Computed values

Formula, Space group, System, Theory, Remark, Result
"Ru(0001), with a full layer of H in fcc hollows", -, "C atom (bonded to 2 H and C, and to 2 Ru of the surface) of intact adsorbed C2H2, coverage 0.99 per nm²", r2SCAN ΔSCF on r2SCAN+rVV10 geometries, "at best metastable, as a reacted form is lower; a bond of the surface opens", "C 1s core-level binding energy (CLBE, Fermi-level reference, aligned to one measured peak) 283.94 eV"
Ta2N, P-31m, Zn migration by the interstitial mechanism, r2SCAN, not checked against measurements, "migration energy in the (001) plane 1.50 eV; migration barrier in all three dimensions 2.94 eV; formation energy of the highest transition state for Zn migration, referenced to bulk Zn 7.02 eV; ΔE (true interstitial − most stable form, on a host atom's site) 0.03 eV; migration barrier for purely interstitial diffusion, without occupying a host lattice site 1.47 eV"
N on Si's site with added H near the interface of SiO2 on Si0.75Ge0.25(001) strained to Si, -, "2.4 Å deep in Si₀.₇₅Ge₀.₂₅, measured from interface 1", HSE06, one site in one model; shallow levels aren't counted; includes a wider rearrangement of the stack, "equilibrium trap charge state with the Fermi level at E_v of Si₀.₇₅Ge₀.₂₅ 0.00 e; favored charge state under n-type-limit conditions, E_F = E_C of Si₀.₇₅Ge₀.₂₅ -1 e"
vanadium disilicide (VSi₂), "P6₂22, no. 180", "bound N–vacancy pair, with the vacancy on the Si site,, N with 1 Si and 3 V neighbors", r2SCAN, -, shortest N-Si interatomic distance 1.79 Å; shortest N-V interatomic distance 1.85 Å; off-centre distance of nitrogen from the closest ideal silicon site (vacated) 1.09 Å
missing C atom near the SiO₂/4H-SiC(11̄00) interface, -, "4H-SiC region, 3.8 Å from interface no. 2, 4 Si in the site's first coordination shell", HSE06, one site in one model; this method missed its lab check, "Fermi contact coupling of 29Si at the atom carrying the most spin, charge state +1 -244.9 MHz"
a-InGaZnO (In:Ga:Zn = 2:1:3), -, "Ga atom (bonded to 4 O; 3.39 Å from the defect) at interstitial H (charge +1; as a hydroxyl; nearest metals Zn at 2.4 Å, In at 2.7 Å, In at 2.7 Å, Zn at 2.9 Å and Zn at 3.0 Å)", r2SCAN, such values missed their lab check; a learned potential made the glass, C_Q(⁷¹Ga) -10.0 MHz; η (EFG) 0.75
β-Ga2O3, C2/m, "Si on Ga's site next to Zn on Ga's site, charge +1, spin 1/2, on the Ga site with 4 O at a mean 1.84 Å and the Ga site with 4 O at a mean 1.84 Å, about C1 symmetry, nucleus: Ga with 4 O at 1.82 to 1.87 Å, 3.26 Å from the atom with the most spin", PBEsol on HSE06 geometries, "the sign means little, as η is near 1", ⁶⁹Ga quadrupolar coupling constant C_Q 18.9 MHz
As vacancy with added H near the Al₂O₃/As-terminated GaAs(001) interface, -, "0.7 Å into the GaAs from its upper (001) interface with Al₂O₃, arsenic-terminated (interface 1)", HISS, one site in one model; includes a wider rearrangement of the stack; the defect moves or rebonds away from this site; its depth differs with its charge; not checked against measurements, "ΔE_rxn for passivation at E_F = (E_C + E_V)/2 of GaAs (molecular H₂ reservoir, negative = exothermic) -0.82 eV"